r2SCAN run on Rh (Fm-3m), constant hydrostatic P = −2 GPa, tension ∥ [111], other σ_ij relaxed, σ and ε referenced to the state under P alone (remark: run without spin, though a magnetic state lies lower at the highest stress; past the first instability in r2SCAN) finished: volume strain ε_V in tension at ε = 25% = 17.1 %
r2SCAN run on O vacancy near the amorphous SiO2/amorphous InGaZnO4 interface (model 2), z = 6.6 Å into a-InGaZnO4 (z = 0 at interface 1), bonding neighbors: 3 Ga, 1 In (remark: one site in one model; shallow levels aren't counted; a nearby site is lower; a lower state of another sort isn't counted; a lower structure may be missing) finished: q(E_F = E_VBM), a-InGaZnO4 = 2 e, most stable charge state when E_F lies at the CBM of a-InGaZnO4 = 0.00 e
ωB97M-V//ωB97X-D3(BJ) run on the gas-phase dissociation SiMeBr → SiMe + Br (remark: not checked against measurements) finished: D_0 = 3.86 eV
r2SCAN+rVV10//rev-vdW-DF2 run on cyclo[CH(SiH3)CHCHCHCH] ring on Ni-terminated Ni2Si(100), δ phase, axes ordered b < a < c (remark: the same calculation in rev-vdW-DF2 missed its lab check on binding energies) finished: harmonic Gibbs free energy of adsorption at 10 Pa and 200 °C = -2.01 eV, harmonic Gibbs free energy of adsorption at 10 Pa and 300 °C = -1.69 eV, harmonic Gibbs free energy of adsorption at 10 Pa and 400 °C = -1.38 eV
PBE0-D3(BJ) run on gas-phase reaction TeH(iPr) → Te + C3H8 (remark: not checked against measurements; spin-orbit coupling is treated only roughly) finished: 298 K reaction enthalpy = 78.7 kJ/mol, entropy of reaction at 298 K and 1 bar = 108 J/(mol K)
HSE06-D3(BJ)//r2SCAN+rVV10 run on non-crystalline SiO2 bearing 4.1 surface OH groups per nm², reaction O-H* + Si2H6 → O-SiH2(SiH3)* + H2 (first ligand exchange), 1.45 nm² supercell (remark: one patch of a glass that a learned potential made) finished: calculated thin-slab E_g including surface states prior to reaction = 7.32 eV, E_HOMO − E_vac of the slab before the reaction step = -9.09 eV, position of the initial slab's lowest empty electronic state relative to E_vac = -1.78 eV, calculated thin-slab band gap including surface states at the transition state = 5.07 eV, calculated energy gap of the reacted thin slab including surface states once any gaseous product has left = 6.35 eV, highest occupied orbital energy E_HOMO of the reacted slab (vacuum level at zero, any gaseous product desorbed) = -8.05 eV
r2SCAN+rVV10 run on free-standing defect-free graphene with one Ru adatom, at 2% biaxial tensile strain (remark: this method missed its lab check) finished: binding energy at the most stable site, relative to the free atom (positive = bound) = 1.70 eV, E_f at the lowest-energy site (μ_Ru = bulk Ru) = 4.97 eV
LAK ΔSCF on r2SCAN geometries run on amorphous Ga-Zn oxide (Ga:Zn = 1:2), O atom (neighbours Ga at 1.88 Å (which has 4 O), Zn at 1.95 Å (4 O), Zn at 1.99 Å (4 O)), defect-free, quenched sample 2 (remark: not checked against measurements; a learned potential made the glass) finished: XPS chemical shift ΔE_b of the O 1s level relative to its mean in the defect-free film = -0.57 eV
LAK on r2SCAN geometries run on amorphous In-Ga-Zn-O (In:Ga:Zn = 1:2:1), Ga atom (bonded to 5 O; to 4 O without the defect; 2.06 Å from the defect) at an O vacancy (charge 0; the missing O was bonded to 1 In and 2 Ga; nearest metals In at 1.6 Å, Ga at 1.7 Å, Ga at 2.1 Å, Ga at 3.5 Å and Ga at 3.7 Å) (remark: such values missed their lab check; a learned potential made the glass) finished: ⁷¹Ga C_Q = 22.2 MHz
HSE06-D3(BJ)//r2SCAN+rVV10 run on fluorinated β-Ga2O3(010) with 11.6 F/nm², reaction Ga* + 3 F* + CO(g) → Ga vacancy + GaF3(CO)(g) at a top Ga atom (originally bonded to 3 F and 2 O), 1.37 nm² surface cell (remark: not checked against measurements; the surface is metastable, as it has a lower form) finished: overall reaction energy, normalised to the number of atoms removed = 3.80 eV
PBE0-D3(BJ)/SMD//B3LYP-D4 with no outer waters run on aqueous conversion of [Ru(C6H5O2)(H2O)4]²⁺ (octahedral, doublet, ligand bound by 1 phenolic O and 1 phenolic OH, protonated at coordinated phenolic O) to [Ru(C6H6O2)(OH)(H2O)4]²⁺ (octahedral, doublet, ligand bound by 1 phenolic OH, protonated at coordinated phenolic O and phenolic O), balanced by liquid water; ligand, in any protonation state: catecholate (remark: not checked against measurements) finished: standard Gibbs energy change at 25 °C = 42.0 kJ/mol
HSE06 on r2SCAN geometries run on InP (F-43m), 90° Shockley partial, Burgers vector 1/6⟨112⟩, line along ⟨110⟩, glide plane (111), core structure: glide set, with the double-period reconstruction, dipole array with cores 20 Å apart (remark: not checked against measurements) finished: total energy per unit length of dislocation line, E_core + E_el + E_SF, In/P core average = 0.494 eV/Å
PBEsol run on ZrNi2Al5 (I4/mmm) (remark: not checked against measurements) finished: ħ²ω_p² (Drude, E ∥ a) = 21.3 eV², c-axis Drude plasma energy squared = 7.89 eV²
PBE0-D3(BJ)/SMD//B3LYP-D4 run on solution-phase oxidation by HO2⁻ of the In–As linkage in In(OH)2(H2O)–AsH2 (a cluster mimicking InAs, with water as solvent), stepwise oxidation mechanism, 3 additional explicit waters, etchant concentration 1 mol/L (remark: this method missed its lab check; includes the metal's uptake of water; the metal may hold too few waters) finished: G_rel of the reactant complex (RC) at 25 °C, with the infinitely separated reactants set to zero = -42.2 kJ/mol, Gibbs energy of the first transition state relative to the separated reactants (As-O forms and O-O breaks, 25 °C) = 51.5 kJ/mol, Gibbs energy of the intermediate relative to the separated reactants (with the bond whole and no new group other than water on the metal after the oxidant has split, 25 °C) = -270.6 kJ/mol, G_rel(TS2) at 25 °C (In–As bond rupture, isolated reactants = 0) = -259.0 kJ/mol, Gibbs energy ΔG of the post-reactive complex relative to the reactants at infinite separation (25 °C) = -293.1 kJ/mol
r2SCAN run on indium gallium oxide (amorphous, 3 In per 1 Ga), O atom (bonded to 3 Ga; 3.66 Å from the defect) at interstitial H (charge +1; as a hydroxyl; nearest metals Ga at 2.4 Å, In at 2.5 Å, Ga at 2.5 Å, In at 2.6 Å and In at 3.3 Å) (remark: not checked against measurements; a learned potential made the glass; without the cell's charged background, about 0.2 eV higher per unit of positive charge; with the core hole its sign may differ) finished: initial-state O 1s core-level binding energy shift relative to the O average in the defect-free film = 0.07 eV, O 1s binding energy shift in the initial-state approximation, relative to the same atom without the defect = 0.03 eV
RPBE//rev-vdW-DF2 run on reaction CN* → C* + N* on Si/Ti-terminated C54-TiSi2(131) (axes a < b < c) finished: activation barrier relative to the adsorbed reactant = 1.42 eV
HSE06 on r2SCAN geometries run on amorphous In-Ga-Zn-O (In:Ga:Zn = 3:1:2), Zn atom (bonded to 5 O; 3.90 Å from the defect) at an O vacancy holding one H (charge -1; as H on metal; the missing O was bonded to 3 In and 1 Zn; nearest metals In at 1.7 Å, In at 2.1 Å, In at 2.5 Å, In at 2.7 Å and Zn at 3.7 Å) (remark: such values missed their lab check; a learned potential made the glass; it may ionize in a larger cell; metals trap two of the electrons, and in HSE06 such forms are almost never as stable as charge +1) finished: ⁶⁷Zn quadrupolar coupling constant C_Q = -24.1 MHz
r2SCAN + T-matrix and Boltzmann transport run on diamond cubic Si (Fd-3m), Fe_Si defect, 1 × 10²⁰ cm⁻³ defects in the -1 charge state, 1 unpaired electron each, excluding scattering by free carriers (remark: this method missed its lab check on dopants that give free carriers; leaves out scattering by the defect's spin or reorientation; rough, as its electronic state depends on the k-points) finished: LTC at 300 K with a 20 nm boundary MFP = 12.6 W/(m·K), LTC at 300 K with a 100 nm boundary MFP = 23.0 W/(m·K), LTC at 300 K with a 1000 nm boundary MFP = 31.0 W/(m·K)
B3LYP-D4/C-PCM run on second transition state in the aqueous cleavage of the Si-O bond of SiF2-O in the ring SiF2O(SiH2O)3 (a cluster model of SiO2) by HF with H3O⁺, 3 further explicit waters, etchant at 1 mol/L, its parts already together, associative path; at this point: H transfer finished: interatomic distance r(Si-O) for the bond to the departing group = 1.627 angstrom, imaginary frequency (absolute value) = 361 1/cm
HSE06-D3//r2SCAN+rVV10 run on tBuOH adsorbed on hydroxylated monoclinic ZrO2(-111), with 4.5 bridging OH per nm², non-dissociative adsorption, θ = 0.75 nm⁻² (remark: not checked against measurements; a bond of the surface opens) finished: ΔE_ads (negative means binding) = -1.46 eV
r2SCAN run on Cl substituting for Co at the coincidence interface of Si-terminated CoSi2(111) with bcc Ta(110), substitutional Co site, distance to interface 0.3 Å, area per solute atom 1.22 nm², surface unit cell ratio 5:8, rotation angle 24.7°, Ta strain 0.5% and -1.5% (remark: not checked against measurements; an idealized interface, with no sites tried inside the Ta; the solute relaxes over 1 Å off that site) finished: energy of the segregated solute minus that of the solute on a substitutional site in bulk CoSi2 = 0.21 eV
r2SCAN run on CaPb3 (Pm-3m) (remark: the lattice has imaginary phonons at 295 K in one or more functionals) finished: lattice constant a = 4.914 angstrom [measured: a = 4.891 Å (AuCu3 type)]
transition-state theory on RPBE with r2SCAN+rVV10's prefactor run on one adsorbed W atom on an Cu(100) substrate (remark: the same calculation in r2SCAN+rVV10 missed its lab check on barriers; functionals disagree on its spin; the prefactor is assumed, and may be tenfold off) finished: rate constant k_ex(25 °C) per path for exchange with a surface atom = 8400 s⁻¹, rate constant k_ex(100 °C) per path for exchange with a surface atom = 420000 s⁻¹, rate constant k_ex(250 °C) per path for exchange with a surface atom = 3.7e+07 s⁻¹, rate constant k_ex(400 °C) per path for exchange with a surface atom = 4.3e+08 s⁻¹
HSE06 run on P42/nmc-phase ZrO2 whose cation sites are 9.38% Ba and whose O sites are 4.69% vacant, the vacancies compensating the dopant, zero stress, one Zr29Ba3O61 special quasirandom structure (SQS) (remark: not checked against measurements; the tetragonal cell is distorted, and is tetragonal only on average) finished: calculated bandgap (counting any defect levels) = 5.3 eV
r2SCAN on r2SCAN+rVV10 geometries run on hydroxylated m-HfO2(-111) with terminal and bridging OH coverages of 2.3 and 2.3 nm⁻², surface Hf atom (bonded to 7 O; 1.6 Å below the adsorbate-free surface's top heavy atom) beside intact adsorbed aniline, adsorbed at a surface density of 0.76 × 10¹⁴ per cm² finished: Bader charge on Hf in the ground state = 2.68 e, net Bader charge of the core-ionized hafnium atom, core-hole charge included = 2.82 e
HSE06 on r2SCAN geometries run on gallium zinc oxide (amorphous, 5 Ga per 1 Zn), Zn atom (bonded to 4 O; 3.53 Å from the defect) at an O vacancy holding one H (charge -1; as H on metal; the missing O was bonded to 3 Ga; nearest metals Ga at 1.3 Å, Ga at 2.0 Å, Ga at 2.4 Å, Ga at 3.0 Å and Ga at 3.5 Å) (remark: such values missed their lab check; a learned potential made the glass; metals trap two of the electrons, and in HSE06 such forms are almost never as stable as charge +1) finished: ⁶⁷Zn quadrupolar coupling constant C_Q = 22.2 MHz
rev-vdW-DF2 run on iridium cluster (n = 6) on a bare GaN(10-10) substrate, lowest-energy structure found, unreacted with the surface (remark: the same calculation in r2SCAN+rVV10 missed its lab check; a larger cell may hold a lower, longer shape; rests on an intact structure that is metastable against reacting with the surface; the flat form isn't level) finished: average adatom–adatom binding energy per atom of the cluster, isolated-adatom reference (positive = attractive) = 1.90 eV, adatom detachment energy (one atom, final state an isolated adatom) = 3.14 eV, E_form per atom (vs. bulk metal) = 1.85 eV, per-atom atomization energy of the supported cluster, to free atoms and the bare surface = 5.86 eV, ΔE of fission into supported clusters of size 4 and 2 = 3.21 eV, ΔE of fission into supported clusters of size 3 and 3 = 2.66 eV
HSE06 on r2SCAN+rVV10 geometries run on polar orthorhombic (Pca21) ZrO2 with In on 3.12% of the cation sites and Ta on 3.12% of the cation sites, stress-free, one quasi-random Zr30InTaO64 cell, uniform polarization reversal through the tetragonal structure finished: calculated bandgap (at the transition state) = 5.5 eV
r2SCAN-D4//ωB97X-D3(BJ) run on gas-phase dissociative electron attachment e⁻ + Co(CO)2(NO)(CNMe) → Co(CO)2(CNMe) + NO⁻, CNMe: methyl isocyanide (remark: not checked against measurements) finished: thermodynamic threshold energy at 0 K = 2.30 eV
harmonic transition-state theory on r2SCAN+rVV10//rev-vdW-DF2 run on SiH3CH3(ads) → CH3(ads) + SiH3(ads) on NiSi2(111) with Si termination (remark: the same calculation in rev-vdW-DF2 missed its lab check on barriers) finished: base-10 logarithm of the forward reaction rate constant in s⁻¹ at 200 °C = -4.8, base-10 logarithm of the forward reaction rate constant in s⁻¹ at 300 °C = -2.0, base-10 logarithm of the forward reaction rate constant in s⁻¹ at 400 °C = 0.1, log10 of the reverse reaction rate per site in s⁻¹ at unit coverages and 300 °C = -10.8, log10 of the reaction probability per gas-surface collision at 300 °C = -14.6
optB88-vdW//rev-vdW-DF2 run on H-transfer step from adsorbed CH2NH2 to the Ru(10-11) surface, CH2NH2* → CH2NH* + H* (remark: the same calculation in rev-vdW-DF2 missed its lab check) finished: activation barrier relative to the adsorbed reactant = 0.86 eV
B2GP-PLYP-D3(BJ)//ωB97X-D3(BJ) run on gaseous i-C3F7I, name: heptafluoro-2-iodopropane finished: vertical IE = 10.39 eV, adiabatic ionization potential = 10.20 eV